## hydrolysis of the Si–H bond of the silicon cluster model SiH(SiH$_{3}$)$_{2}$-H in water, associative route in pure H₂O, 6 explicit waters in addition to the reactants
LC-ωPBE-D3(BJ)/SMD//B3LYP-D4 results
remark: this method missed its lab check; in ωB97M-V/SMD it lies below a neighboring minimum, so is no barrier from that side
Gibbs energy change at 25 °C on going from the separated reactants to transition state 1 (Si-O formation accompanied by 2 H transfers): 100.2 kJ/mol

## adsorbed Si(CH$_{3}$)$_{2}$(CHCH$_{2}$) splitting into adsorbed Si(CH$_{3}$)$_{2}$ and CH$_{2}$CH on θ-CuAl$_{2}$(101) (Al/Cu-terminated)
harmonic transition-state theory on optB88-vdW//rev-vdW-DF2 results
remark: the same calculation in rev-vdW-DF2 missed its lab check on barriers
log10 of the forward rate constant in s⁻¹ at 200 °C: 8.0
log10 of the forward rate constant in s⁻¹ at 300 °C: 9.0
log10 of the forward rate constant in s⁻¹ at 400 °C: 9.7
log10(k$_{rev}$/s⁻¹) at 300 °C, per site at unit coverages: 9.4

## Al (aluminum) in No. 225, Mo solute
r²SCAN results
remark: this method missed its lab check on differences between solutes
activation energy for vacancy-mediated diffusion at equilibrium, referenced to the most stable site: 3.18 eV

## Rh(acac)(CO)2 adsorbed on Rh(211) precovered with 7.3 CO per nm², 1.78 nm² cell, acac: acetylacetonate
rev-vdW-DF2 results
net Bader charge of the adsorbate: -0.12 e
change in work function due to adsorption: -0.69 eV
highest harmonic wavenumber of the adsorbate: 3080 cm-1

## a-InGaZnO (In:Ga:Zn = 2:3:1), Ga atom (bonded to 5 O at 1.84 to 2.22 Å), undefected host, quenched structure no. 7
LAK on r²SCAN geometries results
remark: such values missed their lab check; a learned potential made the glass
⁷¹Ga C_Q: 29.3 MHz

## originally adsorbate-free Si(100) with buckled dimer rows in p(2×2) order, with 10.2 S nm⁻² added by adsorption, reaction 1/2 S2(g) → S(surface), lateral cell area of 1.18 nm²
r²SCAN+rVV10 results
remark: this method missed its lab check on metals; a rebuilt layer, which a real surface needn't reach
mean energy of reaction for building up this coverage from zero: -2.29 eV
average ΔE of reaction over the coverage range from 6.8 per nm² to the present coverage: -1.86 eV

## [Mo(C$_{2}$H$_{3}$O$_{2}$)(H$_{2}$O)$_{5}$]2+ (solvent: water), octahedral, quartet, ligand bound by 1 carboxyl O; ligand, in any protonation state: acetate
ωB97M-V/SMD//B3LYP-D4 with no outer waters results
Mo–O(carboxyl) Wiberg bond index: 0.50
minimum Mo–water Wiberg bond order: 0.32
maximum molybdenum–water bond order (Wiberg): 0.40

## reaction Sc(MeCp)3* → Sc(cyclo[C(CH2)CHCHCHCH])(MeCp)2* + H* on Al/Sc-terminated Al3Sc(111) precovered with 2.0 (MeCp) per nm², simulation cell of 2.03 nm² in the surface plane
RPBE//rev-vdW-DF2 results
remark: the surface itself rearranges; any barrier to entering the layer is left out
apparent activation barrier, referenced to the gas-phase reactant: 2.09 eV

## tetragonal perovskite PTO, Rh on the Ti site (RhTi)
DD-RSH-CAM results
remark: less sure for a partly filled d or f shell
E(0/+) - E$_{VBM}$: 0.52 eV
E$_{CBM}$ - E(0/+): 3.34 eV
E(−/0) - E$_{VBM}$: 1.04 eV
E$_{CBM}$ - E(−/0): 2.82 eV

## an α-In2Se3-type monolayer of Ga2Se2Te (Se-Ga-Te-Ga-Se from the bottom), relaxed from a polar start, fourfold metal below and sixfold above
PBEsol with spin-orbit coupling results
remark: not checked against measurements; rough, as the gap is nearly or fully closed; the polar form is unstable; another form is lower than the polar one
VBM energy at 0.11 of the way from Γ to K, with the vacuum level above the slab set to zero: -4.941 eV
conduction band edge position E$_{c}$ relative to the upper vacuum level, at 0.96 of the way from the zone center to M: -5.071 eV

## a-InGaZnO (In:Ga:Zn = 3:1:1), nearest metal to an H on metal at an O vacancy holding one H (charge -1; with two electrons trapped on metals)
HSE06 on r²SCAN geometries results
remark: such values missed their lab check; a learned potential made the glass; most sites may ionize in a larger cell; some sites aren't minima in HSE06; some sites include a lasting rearrangement of the glass; most sites are probably less stable than at charge +1
magnitude of the ⁶⁷Zn quadrupole coupling constant C_Q, averaged over 14 sites where the metal is Zn: 18.8 MHz
smallest absolute ⁶⁷Zn NQCC (C_Q) of 14 sites with Zn in that position: 6.0 MHz
greatest magnitude of C_Q = e²qQ/h for ⁶⁷Zn among 14 sites where the species is Zn: 27.7 MHz
spread (1 s.d.) in the absolute value of the nuclear quadrupole coupling constant C_Q of ⁶⁷Zn among 14 sites where the atom is zinc: 6.2 MHz
average absolute quadrupolar coupling constant C_Q of Zn-67, 9 sites bonded to 3 O and 1 H: 17.9 MHz
average absolute quadrupolar coupling constant C_Q of Zn-67, 4 sites bonded to 4 O and 1 H: 23.8 MHz

## monoclinic gallium(III) oxide, Li-N pair (Li$_\text{i}$–N$_\text{O}$), q = 0, 4-fold coordinated O site, host O–Ga bond lengths 1.87–2.07 Å
r²SCAN results
Ga Bader charge (one atom, 1.1 Å from the defect center): 1.89 e
O Bader charge (one atom, 1.4 Å from the defect center): -1.34 e
O Bader charge (one atom, 1.7 Å from the defect center): -1.34 e
Ga Bader charge (one atom, 2.3 Å from the defect center): 1.95 e
Ga Bader charge (one atom, 2.5 Å from the defect center): 1.93 e
O Bader charge (one atom, 2.5 Å from the defect center): -1.33 e